{"compound": "amorphous InGaZnO4", "system": "Zn atom (bonded to 3 O and 1 H; to 4 O without the defect; 1.85 Å from the defect) at an O vacancy holding one H (charge +1; as H on metal; the missing O was bonded to 2 Ga and 1 Zn; nearest metals Ga at 1.8 Å, Zn at 2.0 Å, Ga at 2.8 Å, Zn at 3.2 Å and In at 3.3 Å)", "method": "HSE06 on r2SCAN geometries", "remark": "such values missed their lab check; a learned potential made the glass", "⁶⁷Zn quadrupolar coupling constant C_Q [MHz]": -32.2}